Calculated properties

LiCoIrSi (F-43m) (1 + 1 superlattice) was studied in SevenNet-0 (machine-learned potential), where its elastic Debye temperature equals 350.6 K.